First-principles data

OH-terminated α-cristobalite SiO2(101), 4.9 single SiOH/nm², reaction O-SiHCl2* + H2O → O-SiHCl(OH)* + HCl (co-reactant's ligand exchange; following O-H* + SiHCl3 → O-SiHCl2* + HCl; the grafted Si is bonded to one O of the surface), in-plane supercell area 1.63 nm² | HSE06-D3(BJ)//r2SCAN+rVV10 (remark: r2SCAN+rVV10 missed its lab check on barriers; the saddle covers only part of the step) | activation barrier (from the adsorbed state) 0.54 eV | transition-state energy (relative to the separated reactants) -0.12 eV | reverse barrier (from the adsorbed products) 0.58 eV
amorphous InGaZnO4, O atom (neighbours Zn at 1.91 Å (which has 4 O), Zn at 1.96 Å (5 O), Zn at 1.99 Å (5 O), Zn at 2.07 Å (4 O)), defect-free, quenched sample 6 | HSE06 ΔSCF on r2SCAN geometries (remark: not checked against measurements; a learned potential made the glass) | core-level O 1s binding-energy shift (relative to its element's mean in the defect-free film) 0.02 eV
asymmetric 10.9° tilt grain boundary about [0001], (1 -2 1 0)/(1 -3 2 0) in hcp Ru | DFT (r2SCAN) (remark: a lower structure may exist) | excess volume per area 0.19 Å | shortest Ru-Ru distance 2.40 Å
surface reaction between MoOCl3* and AlH3* giving AlH3Cl* and MoOCl2* on molybdenum (110) | harmonic transition-state theory on r2SCAN+rVV10//rev-vdW-DF2 (remark: the same calculation in rev-vdW-DF2 missed its lab check on barriers; only an estimate, as no saddle converged; further bonds break past the saddle) | log10 of the forward rate constant in s⁻¹ (200 °C, per site at unit coverages) 2.5 | log10 of the forward rate constant in s⁻¹ (300 °C, per site at unit coverages) 4.2 | log10 of the forward rate constant in s⁻¹ (400 °C, per site at unit coverages) 5.4
polar orthorhombic (Pca21) Hf0.5Zr0.5O2 with Y on 6.25% of the cation sites and Ta on 6.25% of the cation sites, (001) film, +2% biaxial strain, Hf14Zr14Y2Ta2O64 SQS cell, single domain, axis 1 = long axis, axis 3 ∥ P (fluorite reference) | r2SCAN+rVV10 (remark: not checked against measurements) | piezoelectric constant e33 -2.26 C/m² | piezoelectric constant e31 -3.28 C/m² | piezoelectric constant e32 -2.08 C/m² | piezoelectric constant e15 -0.60 C/m² | piezoelectric constant e24 0.48 C/m²
reaction AlH(CH3CH(CH3)O)* → AlH* + CH3CH(CH3)O* on Al-terminated γ-TiAl(110) | rev-vdW-DF2 | Al-O distance in the transition state (breaking bond) 2.86 Å | magnitude of the transition state's imaginary frequency (rigid slab) 68 cm-1 | net Bader charge on the adsorbate in the transition state -1.44 e | zero-point correction to the forward barrier -0.02 eV
neutral Cs atom interacting with a neutral Ir atom in vacuum, lowest state found, classical two-body scattering using the repulsive portion of V(R), COM collision energy | scalar-relativistic r2SCAN (remark: not checked against measurements) | momentum-transfer cross section (at 100 eV) 5.65 Å² | momentum-transfer cross section (at 300 eV) 3.82 Å² | momentum-transfer cross section (at 1000 eV) 2.24 Å² | momentum-transfer cross section (at 3000 eV) 1.26 Å²
substrate-free Hf0.5Zr0.5O2 film with a thickness of 6 cation layers, cut parallel to the (100) plane of the polar Pca21 crystal, polar axis: c, cation order: alternating Hf/Zr planes, biaxial strain: +3%, adsorbates: none | r2SCAN+rVV10 (remark: not checked against measurements; it may have no barrier to the lower form; only metastable) | mean cation Bader charge in cation layer 1 (counted from the polarization's positive face) 2.57 e | mean cation Bader charge in cation layer 2 (counted from the polarization's positive face) 2.67 e | mean cation Bader charge in cation layer 3 (counted from the polarization's positive face) 2.68 e | mean cation Bader charge in cation layer 4 (counted from the polarization's positive face) 2.68 e | mean cation Bader charge in cation layer 5 (counted from the polarization's positive face) 2.66 e | mean cation Bader charge in cation layer 6 (counted from the polarization's positive face) 2.59 e